r2SCAN+rVV10 run on BPSG (Si28B6P4O75 model, Si:B:P = 14:3:2), one Ar atom, min.-energy site, 1 cell, d(center–nearest atom) = 3.09 Å in pristine glass, min. contact d(Ar···O) = 3.17 Å (remark: not checked against measurements; the glass is a bond-switching model) finished: incorporation energy E_inc (free-gas reference, negative means bound) = -0.25 eV, E_sol(with ZPE) − E_sol(without ZPE) = 0.01 eV
DFT-r2SCAN run on titanium (Ti) (P6_3/mmc), Co on a lattice site (remark: not checked against measurements) finished: E_sol(Co) vs. bulk Co = 0.35 eV
optB86b-vdW on r2SCAN geometries run on titanium diboride (TiB2) (P6/mmm), Ru substituting for B, rich limits from the elemental reference phases or the onset of spontaneous vacancy formation, neglecting secondary compound phases (remark: not checked against measurements; may not be converged with the cell's size) finished: defect formation energy of dissolved Ru, Ti-rich chemical potentials, bulk Ru reference = 5.69 eV, defect formation energy of dissolved Ru, B-rich chemical potentials, bulk Ru reference = 7.34 eV
RPBE on r2SCAN geometries run on nickel monoaluminide (NiAl) (Pm-3m), W substituting for Ni (remark: not checked against measurements) finished: E_sol(W), μ_W = E_bulk(W), μ_Ni = E_bulk(Ni) = 2.48 eV
r2SCAN+rVV10 on r2SCAN geometries run on single Mo atom inserted into an amorphous SiN:H network with 20 at.% H, defect charge +4, E_F at mid-gap, mean over cells (lowest-energy site in each) (remark: not checked against measurements; the glass is a bond-switching model; charge or spin leaves the guest in some cells) finished: incorporation energy with respect to bulk Mo = 8.23 eV, solution energy referenced to the isolated Mo atom = 2.24 eV
DFT-r2SCAN run on molybdenum (Mo) (Im-3m), O–vacancy complex, O coordinated by 5 Mo, vacancy formation energy included, O from H2O releasing H2 (remark: not checked against measurements) finished: E_sol (no ZPE) = 2.63 eV, E_sol (with ZPE) = 2.40 eV
optB86b-vdW on r2SCAN geometries run on Ti2N (P42/mnm), Cu on Ti's site, rich limits set by the pure elements or spontaneous vacancies, ignoring other compounds (remark: not checked against measurements) finished: defect formation energy of dissolved Cu, Ti-rich chemical potentials, bulk Cu reference = 3.22 eV, defect formation energy of dissolved Cu, N-rich chemical potentials, bulk Cu reference = 1.04 eV
HSE06 on r2SCAN geometries run on interstitial Cu in amorphous Si4O5N2, defect charge +1, E_F at mid-gap, mean over cells (lowest-energy site in each) (remark: not checked against measurements; a learned potential made the glass) finished: solution energy referenced to the isolated Cu atom = -2.07 eV
PBEsol on r2SCAN geometries run on interstitial Mg in amorphous LaAlO3, in the 0 charge state, mean over the most stable site of each cell (remark: not checked against measurements; a learned potential made the glass; charge or spin leaves the guest in some cells) finished: incorporation energy with respect to bulk Mg = 0.63 eV, solution energy referenced to the isolated Mg atom = -1.08 eV
DFT-r2SCAN run on excess Mo atom dissolved in P-doped SiO2 glass with P:Si of 1:8, defect charge +2, E_F at mid-gap, mean over cells (lowest-energy site in each) (remark: not checked against measurements; the glass is a bond-switching model) finished: incorporation energy with respect to bulk Mo = 4.26 eV, solution energy referenced to the isolated Mo atom = -1.35 eV
r2SCAN on r2SCAN+rVV10 geometries run on phosphosilicate glass with one P to eight Si (modelled as Si32P4O74), one Ar atom, at one cell's lowest site, centred 3.13 Å from the nearest atom of the undisturbed glass, closest contact Ar to O 3.17 Å (remark: not checked against measurements; the glass is a bond-switching model) finished: incorporation energy E_inc (free-gas reference, negative means bound) = -0.04 eV
r2SCAN+rVV10 run on glassy Si4O5N2, one He atom, min.-energy site, 1 cell, d(center–nearest atom) = 2.78 Å in pristine glass, min. contact d(He···O) = 2.80 Å (remark: not checked against measurements; a learned potential made the glass) finished: incorporation energy E_inc (free-gas reference, negative means bound) = -0.03 eV, E_sol(with ZPE) − E_sol(without ZPE) = 0.02 eV
PBEsol on rescaled r2SCAN geometries run on IrAl (Pm-3m), interstitial O atom, lowest-energy site, O coordinated by 2 Al and 2 Ir, relative to gas-phase O2 (remark: not checked against measurements; the real crystal is probably full of vacancies, unlike this ideal one) finished: E_sol (no ZPE) = 0.84 eV, ZPE-corrected solution energy (ZPE from r2SCAN) = 0.90 eV
PBE0-D3(BJ) on r2SCAN+rVV10 geometries run on hydrogenated amorphous silicon carbonitride (SiCN:H) with 39% H (modelled as Si36N22C28H54), one Ne atom, at one cell's lowest site, centred 2.54 Å from the nearest atom of the undisturbed glass, closest contact Ne to H 2.55 Å (remark: not checked against measurements; the glass is a bond-switching model) finished: incorporation energy E_inc (free-gas reference, negative means bound) = -0.07 eV
PBEsol on r2SCAN geometries run on tantalum disilicide (TaSi2) (P6_222), Au substituting for Ta (remark: not checked against measurements) finished: E_sol(Au), μ_Au = E_bulk(Au), μ_Ta = E_bulk(Ta) = 3.57 eV
r2SCAN+rVV10 on rescaled r2SCAN geometries run on iridium oxide (IrO2) (P4_2/mnm), one H atom captured by the O monovacancy, H adjacent to 3 Ir and 1 O, including the cost of creating the O vacancy, relative to gas-phase H2 and pure oxygen (remark: not checked against measurements) finished: E_sol (no ZPE) = 2.89 eV, ZPE-corrected solution energy (ZPE from r2SCAN) = 2.92 eV
DFT-r2SCAN run on Al3Sc (Pm-3m), C trapped at a vacancy of Sc, C next to 4 Al and 1 Sc, including the vacancy's formation, C taken from CH4 with release of H2, removed Sc referred to the pure element (remark: not checked against measurements; a site further from the vacancy may bind it more) finished: E_sol (no ZPE) = 4.91 eV, E_sol (with ZPE) = 4.35 eV
optB86b-vdW on r2SCAN geometries run on niobium carbide (NbC) (Fm-3m), interstitial Mo atom (remark: not checked against measurements) finished: E_sol(Mo) vs. bulk Mo = 9.39 eV
optB86b-vdW on r2SCAN geometries run on Ti2AlN (P6_3/mmc), Cu substituting for Al (remark: not checked against measurements) finished: E_sol(Cu), μ_Cu = E_bulk(Cu), μ_Al = E_bulk(Al) = 1.02 eV
PBEsol on r2SCAN geometries run on interstitial Rh in amorphous Ru50Zr50, seeded in the largest open-volume sites and relaxed, site-averaged (remark: not checked against measurements; a learned potential made the glass) finished: incorporation energy with respect to bulk Rh = -0.75 eV, E_sol(TS) of the lowest-barrier hop, ref. bulk Rh = 0.32 eV
rev-vdW-DF2 on r2SCAN+rVV10 geometries run on non-crystalline SiBCN with 8 atom % H (represented by Si28B24N54C8H10), one N2 molecule, min.-energy site, 1 cell, d(center–nearest atom) = 2.71 Å in pristine glass, min. contact d(N···H) = 2.45 Å (remark: not checked against measurements; the glass is a bond-switching model; for the intact gas, which may also react with the glass) finished: incorporation energy E_inc (free-gas reference, negative means bound) = -0.15 eV
RPBE on r2SCAN geometries run on molybdenum disilicide (MoSi2) (I4/mmm), Ta substituting for Si, rich limits from the elemental reference phases or the onset of spontaneous vacancy formation, neglecting secondary compound phases (remark: not checked against measurements; may not be converged with the cell's size) finished: defect formation energy of dissolved Ta, Mo-rich chemical potentials, bulk Ta reference = 1.55 eV, defect formation energy of dissolved Ta, Si-rich chemical potentials, bulk Ta reference = 2.24 eV
HSE06 on r2SCAN geometries run on interstitial Co in amorphous GeSe2, in the 0 charge state, mean over the most stable site of each cell (remark: not checked against measurements; a learned potential made the glass; the guest binds to a flaw of the glass in some cells; this method may prefer other sites) finished: solution energy referenced to the isolated Co atom = -4.07 eV
RPBE on r2SCAN geometries run on TiN (Fm-3m), interstitial Mn (remark: not checked against measurements) finished: E_sol(Mn) vs. bulk Mn = 6.48 eV
DD-PBE0 on r2SCAN geometries run on single Zn impurity atom in densified SiO2 glass, in the 0 charge state, mean over the most stable site of each cell (remark: not checked against measurements; the glass is a bond-switching model) finished: solution energy referenced to the isolated Zn atom = 0.32 eV
HSE06 on r2SCAN geometries run on extra Co atom in organosilicate glass (SiCOH) with one methyl group to each Si, defect charge +1, E_F at mid-gap, mean over cells (lowest-energy site in each) (remark: not checked against measurements; the glass is a bond-switching model) finished: solution energy referenced to the isolated Co atom = -1.36 eV
optB86b-vdW on r2SCAN geometries run on Ta4N5 (I4/m), Si on N's site, the lowest of the inequivalent sites, rich limits set by the pure elements or spontaneous vacancies, ignoring other compounds (remark: not checked against measurements) finished: defect formation energy of dissolved Si, Ta-rich chemical potentials, bulk Si reference = 2.67 eV, defect formation energy of dissolved Si, N-rich chemical potentials, bulk Si reference = 4.71 eV
PBEsol on r2SCAN geometries run on extra Al atom in porous organosilicate glass (SiCOH) with two methyl groups to three Si, defect charge +2, E_F at mid-gap, mean over cells (lowest-energy site in each) (remark: not checked against measurements; the glass is a bond-switching model) finished: incorporation energy with respect to bulk Al = 3.65 eV, solution energy referenced to the isolated Al atom = -0.16 eV
DFT-r2SCAN run on interstitial Al in amorphous Y2Si2O7, defect charge +1, E_F at mid-gap, mean over cells (lowest-energy site in each) (remark: not checked against measurements; a learned potential made the glass) finished: incorporation energy with respect to bulk Al = -1.16 eV, solution energy referenced to the isolated Al atom = -4.75 eV
PBEsol on r2SCAN geometries run on single Cs atom inserted into an amorphous SiN:H network with 20 at.% H, defect charge +1, E_F at mid-gap, mean over cells (lowest-energy site in each) (remark: not checked against measurements; the glass is a bond-switching model; the glass settled further in some cells; the guest binds to a flaw of the glass in some cells) finished: incorporation energy with respect to bulk Cs = -0.80 eV, solution energy referenced to the isolated Cs atom = -1.57 eV
PBEsol on r2SCAN geometries run on CuAl2 (I4/mcm), Au on Al's site (remark: not checked against measurements) finished: E_sol(Au), μ_Au = E_bulk(Au), μ_Al = E_bulk(Al) = 0.05 eV
optB86b-vdW on r2SCAN geometries run on TiAlN2 (I4_1/amd), Co substituting for Ti, alloy with ordered site occupancies (remark: not checked against measurements) finished: E_sol(Co), μ_Co = E_bulk(Co), μ_Ti = E_bulk(Ti) = 3.77 eV